interstitial H in amorphous In-Ga oxide (In:Ga = 2:1), mean over samples by DD-PBE0 + transition-state theory with r²SCAN prefactors (remark: a learned potential made the glass; the activation energy is too high, to judge by measurements) => base-10 logarithm of the defect diffusivity in cm²/s at 100 °C in the +1 charge state -18.6
interstitial H in amorphous In-Sn oxide (In:Sn = 9:1), 153-atom sample no. 3 by HSE06 (relaxed in HSE06) + transition-state theory with r²SCAN prefactors (remark: a learned potential made the glass; the activation energy is too high, to judge by measurements on In-Ga-Zn oxides) => base-10 logarithm of the defect diffusivity in cm²/s at 100 °C in the +1 charge state -17.5, base-10 logarithm of the defect diffusivity in cm²/s at 200 °C in the +1 charge state -13.9, base-10 logarithm of the defect diffusivity in cm²/s at 300 °C in the +1 charge state -11.6, base-10 logarithm of the defect diffusivity in cm²/s at 400 °C in the +1 charge state -10.0
O vacancy in amorphous In–Ga–Zn–O with a cation ratio In:Ga:Zn of 1:2:1, 171-atom sample no. 8 by DD-PBE0 + transition-state theory with r²SCAN prefactors (remark: a learned potential made the glass; not checked against measurements; corrected for the glass's own relaxation) => base-10 logarithm of the defect diffusivity in cm²/s at 100 °C in the +2 charge state -20.1, base-10 logarithm of the defect diffusivity in cm²/s at 200 °C in the +2 charge state -16.2, base-10 logarithm of the defect diffusivity in cm²/s at 300 °C in the +2 charge state -13.6, base-10 logarithm of the defect diffusivity in cm²/s at 400 °C in the +2 charge state -11.9
hydrogen interstitial defect in amorphous In-Ga-Mg oxide of metal composition In:Ga:Mg = 1:1:1, 154-atom sample no. 1 by HSE06 + transition-state theory with r²SCAN prefactors (remark: a learned potential made the glass; the activation energy is too high, to judge by measurements on In-Ga-Zn oxides; corrected for the glass's own relaxation) => log₁₀ D_eff (cm² s⁻¹) at 100 °C, accounting for trapping in charge state -1, with the Fermi level at the conduction-band minimum -18.8, log₁₀ D_eff (cm² s⁻¹) at 200 °C, accounting for trapping in charge state -1, with the Fermi level at the conduction-band minimum -14.9, log₁₀ D_eff (cm² s⁻¹) at 300 °C, accounting for trapping in charge state -1, with the Fermi level at the conduction-band minimum -12.5, log₁₀ D_eff (cm² s⁻¹) at 400 °C, accounting for trapping in charge state -1, with the Fermi level at the conduction-band minimum -10.8
H_i in a-InGaSnZnO (In:Ga:Sn:Zn = 2:1:1:2), 145-atom sample no. 4 by HSE06 + transition-state theory with r²SCAN prefactors (remark: a learned potential made the glass; the activation energy is too high, to judge by measurements on In-Ga-Zn oxides) => base-10 logarithm of the defect diffusivity in cm²/s at 100 °C in the +1 charge state -18.4, base-10 logarithm of the defect diffusivity in cm²/s at 200 °C in the +1 charge state -14.8, base-10 logarithm of the defect diffusivity in cm²/s at 300 °C in the +1 charge state -12.5, base-10 logarithm of the defect diffusivity in cm²/s at 400 °C in the +1 charge state -10.8
H interstitial in amorphous Ga-Zn-O (Ga:Zn = 1:2), 156-atom sample no. 6 by HISS + transition-state theory with r²SCAN prefactors (remark: a learned potential made the glass; the activation energy is too high, to judge by measurements) => base-10 logarithm of the defect diffusivity in cm²/s at 100 °C in the +1 charge state -17.8, base-10 logarithm of the defect diffusivity in cm²/s at 200 °C in the +1 charge state -14.2, base-10 logarithm of the defect diffusivity in cm²/s at 300 °C in the +1 charge state -11.8
H interstitial in amorphous Sn-Zn-O (Sn:Zn = 1:1), mean over samples by HISS + transition-state theory with r²SCAN prefactors (remark: a learned potential made the glass; the activation energy is too high, to judge by measurements on In-Ga-Zn oxides) => log₁₀ D_eff (cm² s⁻¹) at 100 °C, accounting for trapping in charge state -1, with the Fermi level at the conduction-band minimum -19.0, log₁₀ D_eff (cm² s⁻¹) at 200 °C, accounting for trapping in charge state -1, with the Fermi level at the conduction-band minimum -15.3, log₁₀ D_eff (cm² s⁻¹) at 300 °C, accounting for trapping in charge state -1, with the Fermi level at the conduction-band minimum -12.8, log₁₀ D_eff (cm² s⁻¹) at 400 °C, accounting for trapping in charge state -1, with the Fermi level at the conduction-band minimum -11.1
hydrogen interstitial in low-density a-InGaZnO4 with a density of 4.75 g cm⁻³, 168-atom sample no. 4 by HSE06 (relaxed in HSE06) + transition-state theory with r²SCAN prefactors (remark: a learned potential made the glass; the activation energy is too high, to judge by measurements) => base-10 logarithm of the defect diffusivity in cm²/s at 100 °C in the +1 charge state -16.0, base-10 logarithm of the defect diffusivity in cm²/s at 200 °C in the +1 charge state -13.0, base-10 logarithm of the defect diffusivity in cm²/s at 300 °C in the +1 charge state -11.0, base-10 logarithm of the defect diffusivity in cm²/s at 400 °C in the +1 charge state -9.7